Simulation summary

WC run on cubic Sr3SbBr3 [Pm-3m, cubic] finished: E_f = -1.9 eV/atom
PET-MAD-S 1.6 (machine-learned potential) run on Nb3V2Ge [Cmmm] finished: E_f = -0.2 eV/atom
PET-MAD-S 1.6 (machine-learned potential) run on MgGaAlSe2Te2 [C2] finished: E_f = -0.8 eV/atom
mBEEF run on HfTiGe2O8 [Cmm2] (remark: doubtful: it includes the strain energy of another functional's geometry) finished: E_f = -2.6 eV/atom
GGA-PBEsol run on monoclinic lutetium pyrogermanate [C2/m, monoclinic] finished: E_f = -2.7 eV/atom
r²SCAN run on monoclinic Sn5SeTe4 [C2/m, monoclinic] finished: E_f = -0.3 eV/atom
r2SCAN+rVV10 run on monoclinic WPt2Se4Te2 [C2/m, monoclinic] finished: E_f = -0.2 eV/atom
vdW-DF3-opt1 run on BaMg3Se4 [Pm-3m] finished: E_f = -1.2 eV/atom